Simulation summary

Calculations on Co2Si-type Ni₂Ge (spin-orbit: if heavy) with phonons alone in r²SCAN, at 300 K yield a phonon-limited resistivity at 300 K in r2SCAN, with any correction for spin-orbit coupling of 22.05 μΩ cm and a mean free path of electrons at 300 K in r2SCAN, with any correction for spin-orbit coupling of 6.4 nm.
Calculations on Ca₄Sc₃N₅ in R3̄m, No. 166 (spin-orbit: if heavy) with phonons alone in r²SCAN, at 300 K yield a phonon-limited resistivity at 300 K in r2SCAN, with any correction for spin-orbit coupling of 6.07 μΩ cm and a mean free path of electrons at 300 K in r2SCAN, with any correction for spin-orbit coupling of 82.0 nm.
With the Boltzmann equation for a metal (on r²SCAN's electron-phonon coupling, with PBEsol's spin-orbit correction), we obtain for Ca₇LuPd₈ in Pm3̄m, No. 221 (spin-orbit: if heavy) a phonon-limited resistivity at 300 K in r2SCAN, with any correction for spin-orbit coupling of 9.44 μΩ cm, a phonon-limited resistivity at 300 K along the best direction in r2SCAN, with any correction for spin-orbit coupling of 9.44 μΩ cm, a ratio of the highest to the lowest resistivity by direction in r2SCAN, with any correction for spin-orbit coupling of 1.00, a mean free path of electrons at 300 K in r2SCAN, with any correction for spin-orbit coupling of 26.0 nm and a Drude lifetime of the electrons at 300 K of 29.6 fs.
With phonons alone in r²SCAN, at 300 K, we obtain for Pd2AgZn in P4/mmm (spin-orbit: if heavy) a phonon-limited resistivity at 300 K in r2SCAN, with any correction for spin-orbit coupling of 2.80 μΩ cm and a mean free path of electrons at 300 K in r2SCAN, with any correction for spin-orbit coupling of 46.5 nm.
Calculations on LiAg₃ in I4/mmm, No. 139 (spin-orbit: if heavy) with phonons alone in r²SCAN, at 300 K yield a phonon-limited resistivity at 300 K in r2SCAN, with any correction for spin-orbit coupling of 3.75 μΩ cm and a mean free path of electrons at 300 K in r2SCAN, with any correction for spin-orbit coupling of 27.9 nm.
With phonons alone in r²SCAN, at 300 K, we obtain for Cu4AlSi in Amm2 (spin-orbit: if heavy) a phonon-limited resistivity at 300 K in r2SCAN, with any correction for spin-orbit coupling of 6.31 μΩ cm and a mean free path of electrons at 300 K in r2SCAN, with any correction for spin-orbit coupling of 25.7 nm.
Calculations on MgV₂B₆ in R3̄m, No. 166 (spin-orbit: if heavy) with phonons alone in r²SCAN, at 300 K yield a phonon-limited resistivity at 300 K in r2SCAN, with any correction for spin-orbit coupling of 14.60 μΩ cm and a mean free path of electrons at 300 K in r2SCAN, with any correction for spin-orbit coupling of 23.7 nm.
Calculations on Sc₂HfB₆ in R3̄m, No. 166 (spin-orbit: if heavy) with the Boltzmann equation for a metal (on r²SCAN's electron-phonon coupling, with PBEsol's spin-orbit correction) yield a phonon-limited resistivity at 300 K in r2SCAN, with any correction for spin-orbit coupling of 7.30 μΩ cm, a phonon-limited resistivity at 300 K along the best direction in r2SCAN, with any correction for spin-orbit coupling of 7.14 μΩ cm, a ratio of the highest to the lowest resistivity by direction in r2SCAN, with any correction for spin-orbit coupling of 1.07, a mean free path of electrons at 300 K in r2SCAN, with any correction for spin-orbit coupling of 16.6 nm, a Drude lifetime of the electrons at 300 K in r2SCAN, with any correction for spin-orbit coupling of 20.8 fs and a resistivity at 300 K of a square wire 8 nm wide in r2SCAN, with any correction for spin-orbit coupling of 17.0 μΩ cm.